DFT results

r2SCAN+rVV10 gives SiBr4 adsorbed on OH-terminated amorphous HfO2 (6.7 OH nm⁻²) (adsorbed without dissociation, 0.84/nm²) (remark: one small patch, and a learned potential made the glass; at best metastable, as a reacted form is lower in r2SCAN+rVV10) a net Bader charge of the adsorbate of 0.12 e and a change in vacuum level on adsorption of 1.48 eV.

rev-vdW-DF2 gives Ru(dmpd) adsorbed on Ru(10-15) (dmpd: 2,4-dimethylpentadienyl) a net Bader charge of the adsorbate of -0.36 e, a work-function difference between the surface with and without the adsorbate, one adsorbate per 1.35 nm² of -0.60 eV and an upper end of the adsorbate's harmonic vibrational spectrum of 3050 cm-1.

rev-vdW-DF2 gives the CH3C(CH2)N adsorbate on Mo(111) a net Bader charge of the adsorbate of -1.46 e, a work-function difference between the surface with and without the adsorbate, one adsorbate per 1.2 nm² of -0.29 eV and an upper end of the adsorbate's harmonic vibrational spectrum of 3007 cm-1.

rev-vdW-DF2 predicts that adsorbed CH3C(CH)CH2 on Al-terminated RuAl(100) has a net Bader charge of the adsorbate of -1.61 e, a work-function difference between the surface with and without the adsorbate, one adsorbate per 1.07 nm² of 0.14 eV and an upper end of the adsorbate's harmonic vibrational spectrum of 3010 cm-1.

r2SCAN+rVV10 predicts that 1,3-dimethylimidazol-2-ylidene adsorbed on amorphous SiO2 with 2.1 OSiMe3 and 2.1 OH per nm² (adsorbed without dissociation, 0.69/nm²) (remark: distant slab atoms move, so it may depend on the cell's size; one small patch, and a learned potential made the glass; the surface is metastable, as it has a lower form; at best metastable, as a reacted form is lower in r2SCAN+rVV10; a bond of the surface opens) has a net Bader charge of the adsorbate of 0.12 e and a change in vacuum level on adsorption of -0.92 eV.

rev-vdW-DF2 gives Al(hfac) adsorbed on Al-terminated θ-CuAl2(001) (hfac: hexafluoroacetylacetonate) a net Bader charge of the adsorbate of -1.69 e, a work-function difference between the surface with and without the adsorbate, one adsorbate per 1.83 nm² of 0.24 eV and an upper end of the adsorbate's harmonic vibrational spectrum of 3106 cm-1.

rev-vdW-DF2 predicts that CO(ad) on Rh(111) precovered with the same species at an areal density of 6.0 nm⁻² (supercell area of 1.01 nm²) has a net Bader charge of the adsorbate of -0.05 e, a change in surface work function after adsorption of 0.00 eV and an upper end of the adsorbate's harmonic vibrational spectrum of 2025 cm-1.

r2SCAN+rVV10 predicts that HfCp(NMe2)3 adsorbed on TiN(111), with a full layer of NH in the places of the next N (adsorbed without dissociation, 0.68/nm²) (remark: an idealized termination) has a net Bader charge of the adsorbate of 0.00 e and a Φ(with adsorbate) − Φ(without adsorbate) of 0.04 eV.